With r²SCAN + Boltzmann transport with a constant relaxation time, we obtain for Li2LaTa2O7 (I4/mmm) (r2SCAN structure) (remark: this method missed its lab check on Hall coefficients for a constant mean free path; the mean Hall coefficient's sign depends on the scattering that is assumed; so anisotropic that a polycrystal's value can lie far from the mean; numerically unsure, as it hardly conducts in one direction) a weak-field ordinary Hall coefficient at 295 K with the magnetic field along the a axis of 9.04 ×10⁻¹⁰ m³/C, an ordinary weak-field Hall coefficient at 295 K with the field along the c axis (negative for electron-like carriers) of -8.87 ×10⁻¹⁰ m³/C and an orientationally averaged weak-field ordinary Hall coefficient at 295 K of 3.07 ×10⁻¹⁰ m³/C.
Calculations on gaseous Ru(PF3)4⁺ (doublet, cation of: tetrakis(trifluorophosphine)ruthenium) with ωB97X-D3(BJ) yield a net atomic charge of ruthenium in the Hirshfeld scheme of 0.11 e, a Hirshfeld charge on each trifluorophosphine ligand of 0.22 e, a Hirshfeld spin density on Ru of 0.95 and a Hirshfeld spin population on each trifluorophosphine ligand of 0.01.
With transition-state theory on r²SCAN+rVV10, we obtain for the reaction EtSH → C2H5S* + H* (by C-H scission; EtSH = ethanethiol) on bare ruthenium(0001) (1.01 nm² supercell, gas pressure 10 Pa) (remark: this method missed its lab check on sticking probabilities; a lower path may exist; with estimated vibrations) a log10 of the forward prefactor in s⁻¹ at 250 °C, with the adsorbed state as the initial state of 12.5 and a decadic logarithm of the rate coefficient in s⁻¹ for reaction out of the adsorbed state at 250 °C of 7.9.
With binary-encounter-Bethe (BEB) theory on Hartree-Fock orbitals with an ωB97M-V threshold, we obtain for gaseous Ti(NMe2)2(OH) (name: bis(dimethylamido)(hydroxo)titanium) (remark: not checked against measurements; Hartree-Fock's electronic state may differ from DFT's) a Maxwellian-averaged ionization rate coefficient at an electron temperature of 2 eV of 1e-15 m³/s, a Maxwellian-averaged ionization rate coefficient at an electron temperature of 3 eV of 5.6e-15 m³/s, a Maxwellian-averaged ionization rate coefficient at an electron temperature of 5 eV of 3e-14 m³/s and a Maxwellian-averaged ionization rate coefficient at an electron temperature of 10 eV of 1.4e-13 m³/s.
With transition-state theory on ωB97M-V//r²SCAN+rVV10, we obtain for the reaction C2H2N3* + H2 → triazole + H* at a full inhibitor layer of 1,2,4-triazole (bound by triazole + OH* → C2H2N3* + H2O; 3.4 per nm²) on OH-terminated amorphous SiO₂ (4.1 OH nm⁻²) (1.45 nm² supercell, gas pressure 10 Pa) (remark: r2SCAN+rVV10 missed its lab check on layers' densities and losses; one patch of a glass that a learned potential made; the loss may only thin the layer; the slab has a lower form) a log10 of the site-normalised net rate (s⁻¹) at 150 °C, parallel reactions not considered of -15.9, a log10 of the site-normalised net rate (s⁻¹) at 250 °C, parallel reactions not considered of -12.4, a log10 of the site-normalised net rate (s⁻¹) at 350 °C, parallel reactions not considered of -10.0 and a log10 of the site-normalised net rate (s⁻¹) at 450 °C, parallel reactions not considered of -8.3.
With r2SCAN, we obtain for migration of the Si interstitial in titanium aluminum nitride (Ti₂AlN) (P6₃/mmc, #194) a magnetic moment of Si at the transition state of 0.0 Bohr magnetons, a defect relaxation volume in the saddle-point configuration of 8.7 Å^3, a minimum Si-Al distance at the transition state of 2.29 Å and a minimum Si-Ti distance at the transition state of 2.54 Å.
With ωB97M-V//ωB97X-D3(BJ), we obtain for gaseous B(allyl)Cl (name: (allyl)chloroboron) (remark: not checked against measurements) an AIE of 7.15 eV.
With LC-ωPBE-D3(BJ)/SMD//B3LYP-D4 with no outer waters, we obtain for the aqueous equilibrium [WO2(OH)2(H2O)2] + C6H6O2 ⇌ [WO(C6H4O2)(OH)2(H2O)] + 2 H2O (ligand, in any protonation state: catecholate) (remark: not checked against measurements, and ωB97M-V/SMD's mean absolute error on binding constants is 8.1 log units) a log K_eq at 25 °C of 4.2.
Calculations on a surface Al atom (bonded to F and 4 O, and to S of the adsorbate; 1.7 Å below the adsorbate-free surface's top heavy atom) beside intact adsorbed EtSH on amorphous Al2O3 with 7.2 F per nm² (coverage 0.90 per nm²) with PBEsol ΔSCF on r²SCAN+rVV10 geometries (remark: its lab check passed, but had no case like this; one small patch, and a learned potential made the glass; the surface is metastable, as it has a lower form; its calibration, in a metal, may not carry over; a bond of the surface opens) yield a BE(Al 2p3/2) relative to E_vac of the surface prior to adsorption (single-line experimental calibration) of 81.27 eV.
With HSE06 on r²SCAN geometries, we obtain for an O atom (bonded to 1 In, 2 Ga and 1 Zn; 3.86 Å from the defect) at interstitial H (charge -1; as a hydroxyl; nearest metals Ga at 2.4 Å, In at 2.5 Å, In at 2.6 Å, In at 2.8 Å and Ga at 3.0 Å) in InGaZnO₄ (amorphous, low density, 4.75 g/cm³) (remark: such values missed their lab check; a learned potential made the glass; it may ionize in a larger cell; metals trap two of the electrons, and in HSE06 such forms are almost never as stable as charge +1; the sign means little, as η is near 1) a ¹⁷O QCC (C_Q) of -3.56 MHz.
With PBE0-D3(BJ), we obtain for the gas-phase reaction GaCl2(OAc) → GaCl2 + OAc (remark: not checked against measurements) a bond strength as the dissociation enthalpy at T = 298 K of 421.3 kJ mol⁻¹ and a ΔS_rxn at 298 K and 1 bar of 183 J/(mol K).
With collision-limit rate theory on r²SCAN-D4//ωB97X-D3(BJ), we obtain for gas-phase ligand exchange between HfCl₄ and BH₃ to form HfHCl₃ and BH₂Cl (remark: not checked against measurements; no saddle was found, and the real rate may be far lower) an upper-bound log₁₀[k_∞(100 °C)/(cm³ molec⁻¹ s⁻¹)] of -22.2, an upper-bound log₁₀[k_∞(200 °C)/(cm³ molec⁻¹ s⁻¹)] of -19.1, an upper-bound log₁₀[k_∞(300 °C)/(cm³ molec⁻¹ s⁻¹)] of -17.1 and an upper-bound log₁₀[k_∞(400 °C)/(cm³ molec⁻¹ s⁻¹)] of -15.7.
With r²SCAN+rVV10//rev-vdW-DF2, we obtain for CCCHCC adsorbed on Al-terminated θ-CuAl2(001) (remark: the same calculation in rev-vdW-DF2 missed its lab check) a ΔE_form (ref. CH₄(g) and H₂(g)) of 8.84 eV.
Calculations on the gas-phase dissociative ionization e⁻ + SiMe2(SH) → SiMe2⁺ + SH + 2 e⁻ with r²SCAN-D4//ωB97X-D3(BJ) (remark: not checked against measurements) yield an E_th (thermochemical, 0 K) of 10.61 eV.
With PBEsol, we obtain for (In, Ta)-codoped t-HfO₂ (P42/nmc) with dopants on 3.12% and 3.12% of cation sites, respectively (no applied stress, one SQS realization with cell contents Hf₃₀InTaO₆₄) (remark: not checked against measurements; the tetragonal cell is distorted, and is tetragonal only on average; the cell is held, and may deform if free; the atoms moved further after the cell was relaxed, which leaves some stress) a mean optical dielectric constant of 5.16.
With HSE06 on r²SCAN geometries, we obtain for an O atom (bonded to 2 In, 1 Ga and 1 Zn; 2.53 Å from the defect) at interstitial H (charge -1; as H on metal; nearest metals Zn at 1.7 Å, In at 2.0 Å, Ga at 2.5 Å, Zn at 3.0 Å and In at 3.1 Å) in non-crystalline In–Ga–Zn oxide with [In]:[Ga]:[Zn] = 4:2:3 (remark: such values missed their lab check; a learned potential made the glass; usually not the lowest form at this charge; includes a lasting rearrangement of the glass) a ¹⁷O QCC (C_Q) of 3.25 MHz.
With ωB97M-V//ωB97X-D3(BJ), we obtain for the gas-phase dissociative electron attachment e⁻ + GeHEt3 → GeHEt2⁻ + C2H5 (remark: not checked against measurements) an E_th (thermochemical, 0 K) of 1.87 eV.
Calculations on a defect pair of O-site C and a Ga self-interstitial in monoclinic Ga₂O₃ (q = +1, sites: Ga (4 O at 1.84–1.87 Å) and O (3 Ga at 1.84–1.94 Å)) with r2SCAN yield a Bader charge on a single O atom at 5.1 Å from the defect centre of -1.29 e.
Calculations on an O atom (bonded to 1 Ga and 2 Zn; 2.87 Å from the defect) at an O vacancy holding one H (charge -1; as H on metal; the missing O was bonded to 3 In and 1 Zn; nearest metals Zn at 1.9 Å, In at 2.2 Å, In at 2.2 Å, In at 2.8 Å and Zn at 3.5 Å) in non-crystalline In–Ga–Zn oxide with [In]:[Ga]:[Zn] = 2:1:1 with r2SCAN (remark: not checked against measurements; a learned potential made the glass; it may ionize in a larger cell; metals trap two of the electrons, and in HSE06 such forms are almost never as stable as charge +1; without the cell's charged background, about 0.2 eV higher per unit of positive charge; with the core hole its sign may differ) yield a ΔE_B(O 1s, initial state) with respect to the pristine-film O average of -0.23 eV and an O 1s binding energy shift in the initial-state approximation, relative to the same atom without the defect of 0.00 eV.
With binary-encounter-Bethe (BEB) theory on Hartree-Fock orbitals with an ωB97M-V threshold, we obtain for gaseous IrO2Cl2 (name: dichlorodioxoiridium) (remark: not checked against measurements; its ionization threshold is unsure; Hartree-Fock's electronic state may differ from DFT's) a Maxwellian-averaged ionization rate coefficient at an electron temperature of 2 eV of 1.4e-16 m³/s, a Maxwellian-averaged ionization rate coefficient at an electron temperature of 3 eV of 1.5e-15 m³/s, a Maxwellian-averaged ionization rate coefficient at an electron temperature of 5 eV of 1.2e-14 m³/s and a Maxwellian-averaged ionization rate coefficient at an electron temperature of 10 eV of 7.1e-14 m³/s.
Calculations on an N atom (in C6H18HfN3O3; bonded to 2 C and Hf) of the adsorbed product of the step O-Hf(NMe2)3* + O3 → O-Hf(NMe2)2(NMeCH2-OOOH)* (earlier: Hf(NMe2)4 binds at O-H and loses NMe2 as HNMe2) on hydroxylated (1̄11) face of monoclinic-phase HfO₂ bearing 2.3 terminal and 2.3 bridging OH groups per square nanometer (adsorbate coverage of 0.76 per nm²) with r²SCAN ΔSCF on r²SCAN+rVV10 geometries (remark: not checked against measurements; the product may have lower forms) yield a shift of the nitrogen 1s binding energy from that of nitrogen bonded to 2 C and one Hf in tetrakis(dimethylamino)hafnium vapour of -0.60 eV, a N 1s binding-energy shift excluding final-state relaxation (reference: N bonded to 2 C and Hf in the gas-phase Hf(NMe2)4 precursor) of 0.33 eV and a screening contribution ΔE_scr to the N 1s XPS shift from N with 2 C and one Hf as nearest neighbours in Hf(NMe2)4 vapour of -0.93 eV.
Calculations on the surface reaction CH₃C(C)CH₂_ads → CH₂CC_ads + CH₃_ads on RuAl(100), Al termination with harmonic transition-state theory on r²SCAN+rVV10//rev-vdW-DF2 (remark: the same calculation in rev-vdW-DF2 missed its lab check on barriers; a stray imaginary mode, so a lower structure may lie near) yield a log10(k_f/s⁻¹) at 200 °C of -1.5, a log10(k_f/s⁻¹) at 300 °C of 1.1, a log10(k_f/s⁻¹) at 400 °C of 2.9 and a log10 of the reverse rate coefficient in s⁻¹ per surface site at 300 °C, for unit coverages of the reacting species of 4.3.
Calculations on Cd on B's site at the coherent twin boundary on (111) in BAs (F4̄3m, #216) (twinned by rotation, not reflection, net charge -1) with HSE06 on r²SCAN geometries (VASP) (remark: not checked against measurements; uncertain by about 0.005 eV from the potential step across the fault) yield a dopant segregation energy at the site closest to the fault plane, taken from the side of the polar fault with the lower dopant energy, negative values meaning segregation is favored of -0.149 eV.
Calculations on a defect pair of Si-site Ti and H in an interstitial position in beta-Si₃N₄ (charge -2, spin 1/2, about Cs symmetry, nucleus: Ti with 1 H at 1.78 Å and 4 N at 1.93 to 2.07 Å, part of the defect and with the most spin) with HSE06 (remark: transition-metal guests' couplings missed their lab check; the orbital term is left out, and may be large) yield an A_dip(⁴⁷Ti) (A∥ = A_iso + 2A_dip) of 15.5 MHz.